First-principles data

We ran r2SCAN-D4//ωB97X-D3(BJ) on the gas-phase dissociation MgCl(OSiMe3) → Mg(OSiMe3) + Cl (remark: not checked against measurements) and found that its bond dissociation energy at 0 K is 4.72 eV.